Computed values

crystal & space group & functional & remark & ΔE$_{mix}$ vs. I212121 LiGaSTe and I212121 LiGaSSe [meV/atom] \\
\hline
Li2Ga2S2TeSe & C2 & hybrid DFT (HSE06) & doubtful: it includes the strain energy of another functional's geometry & 3.355 \\